Calculated properties

InGa6P7 in Imm2 by HSE06 hybrid DFT → computed maximum bandgap in the neighbourhood of the Fermi energy 2.163 eV, computed occupied-unoccupied gap 2.163 eV
InGa2Al4N7 in R3m, neutral missing gallium atom (site 1 of 2), 42-atom simulation cell by DFT (PBEsol) → computed maximum bandgap in the neighbourhood of the Fermi energy 0.698 eV, computed occupied-unoccupied gap 0.030 eV
Y2Ir3Ga in R-3m, Ge substituting for Ga, 1 in 4 by PET-OMAD-S (machine-learned potential) → substitutional energy -0.1 eV
BaCa3La2Nb2O12 in Pm by SCAN+rVV10 → directionally averaged hole effective mass (harmonic mean) 5.031 m_0
Nb2MoVS8 in P-6m2, substitutional phosphorus impurity at the sulfur site (site 2 of 4), 1 of 24 replaced by HSE06+D3(BJ) → substitutional energy 2.0 eV
GeSe in Imm2, (010)-oriented surface, t_film = 15.8 Å by MS-PBEl (remark: doubtful: it includes the strain energy of another functional's geometry) → γ_surf 0.1 J/m²
Ta2NbMo9 in Immm by DFT (PBEsol) → D(E) averaged from about 0.4 eV below to about 0.4 eV above E_F 0.509 states/eV per atom, modulus of rigidity (Hill average) 115.1 GPa, isotropic Young's modulus in the Voigt–Reuss–Hill (VRH) scheme 301.2 GPa, highest Γ-point phonon frequency of the simulation cell 259.3 cm^-1, alloy formation enthalpy from the Fm-3m parent compounds NbMo3 and TaMo3 -0.246 meV per atom, Voigt-Reuss-Hill Poisson ratio ν_VRH 0.308
PtCu6 in R-3 by HSE06 hybrid DFT (remark: doubtful: it includes the strain energy of another functional's geometry) → enthalpy of formation -0.1 eV/atom
TiNb3Co7Cu in R3m, substitutional lithium impurity at the copper site, 1 of 4 replaced by r2SCAN+rVV10 → D(E) averaged from about 0.4 eV below to about 0.4 eV above E_F 1.282 states/eV per atom
Sr4Ca3Au2 in C2/m, (010)-oriented surface, t_film = 8.3 Å by BEEF-vdW → D(E) averaged from about 0.2 eV below to about 0.2 eV above E_F 0.935 states/eV per atom
Sc2Te3 in Immm, neutral F interstitial, 45-atom cell, Te-rich by WC (remark: doubtful: it includes the strain energy of another functional's geometry) → formation enthalpy -2.7 eV
In3Ga3As4Sb2 in Pm, neutral missing indium atom (site 3 of 3), vs. pure elements, 24 atoms/cell by MACE-MPA-0+D3(BJ) (machine-learned potential) → formation enthalpy 1.1 eV